DFT results

[DFT (r2SCAN)] CsHf₂Br₉ (P2/c), Se_Br (site 2 of 5), on 1 of 36 sublattice sites: net spin moment of the cell = 1 μB, largest spin moment on one atom = 0.589 μB
[vdW-DF3-opt1] TiPt₆Ga (P4/mmm), neutral Heᵢ, 32-atom cell, chemical potentials of the pure elements (remark: doubtful: it includes the strain energy of another functional's geometry): formation energy = 3.91 eV
[hybrid DFT (HSE06)] SrGa₆ (P4/nbm): density of states within about 0.4 eV of the Fermi level = 0.201 states/eV per atom
[HSE06+BSE] GeSSe (P2₁/c): binding energy of the lowest direct exciton = 0.578 eV, refractive index at 589 nm with excitons = 2.580
[vdW-DF2] Ti₁₃Ni₂(1 1 0) (P1̄), 8.3 Å slab: density of states within about 0.2 eV of the Fermi level = 1.461 states/eV per atom
[PET-OMat-S (machine-learned potential)] ScFe₄Ga₄Al₄ (I4/mmm): formation energy = -0.36 eV/atom
[hybrid DFT (HSE06)] CuTiGe (I4/mmm), (001) surface, 13.0 Å film: work function = 3.56 eV
[DFT-PBEsol] In₅AlP₆ (Pmm2), neutral V_P (site 3 of 4), 24-atom cell, chemical potentials of the pure elements: formation energy = 2.39 eV